At the r2SCAN with HSE06 band edges level, P(N) in CaN6 in Fddd (Wyckoff 16g, x = 0.12, y = 0.12, z = 0.5, equilibrium with the decomposition phases) shows a formation energy with Fermi level in mid gap of 4.94 eV.

At the r2SCAN with HSE06 band edges level, Va(N) in SrSi6N8 in Imm2 (Wyckoff position 4c at (0.21, 0, 0.56), growth conditions giving the defect its lowest formation energy) (remark: further charges may be stable) shows a formation energy with Fermi level in mid gap of 1.24 eV.

At the r2SCAN with HSE06 band edges level, Va(Zn) in Sc2ZnO4 in Fd-3m (optimal growth conditions for forming the defect) shows a formation energy with Fermi level in mid gap of 2.14 eV.

At the r2SCAN with HSE06 band edges level, Va(Zn) in Ga2ZnSe4 in P-42m (optimal growth conditions for forming the defect) shows a formation energy with Fermi level in mid gap of 0.79 eV.

At the r2SCAN with HSE06 band edges level, Pb(Bi) in Bi2NdO4Br in P4/mmm (optimal growth conditions for forming the defect) shows a formation energy with Fermi level in mid gap of 0.36 eV.

According to r2SCAN with HSE06 band edges, H(i) in BaSi2O2N2 in Pbcn (optimal growth conditions for forming the defect) has a formation energy with Fermi level in mid gap of 1.06 eV.

According to r2SCAN with HSE06 band edges, Ag(i) in chalcopyrite GaAgS2 (optimal growth conditions for forming the defect) has a formation energy with Fermi level in mid gap of 1.23 eV.

According to r2SCAN with HSE06 band edges, O(i) in Zn2MoO7Te in P21 (optimal growth conditions for forming the defect) (remark: further charges may be stable) has a formation energy with Fermi level in mid gap of 1.84 eV.

According to r2SCAN+rVV10 with HSE06 band edges, Cl(i) in 2H-WSe2 (optimal growth conditions for forming the defect) has a formation energy with Fermi level in mid gap of 3.19 eV.

According to r2SCAN+rVV10 with HSE06 band edges, O on I's site in Re6Se7I4 in R3c (site 6a at 0 0 0.14, in equilibrium with the phases into which the crystal would decompose) has a formation energy with Fermi level in mid gap of 0.68 eV.

According to r2SCAN with HSE06 band edges, Tm(In) in ordered CuInSe1.5S0.5 in C2 (optimal growth conditions for forming the defect) has a formation energy with Fermi level in mid gap of 1.23 eV.

At the r2SCAN with HSE06 band edges level, Li(Sr) in Sr2NO6H3 in P-62m (reservoirs: phases into which the host would decompose) (remark: further charges may be stable) shows a formation energy with Fermi level in mid gap of 2.01 eV.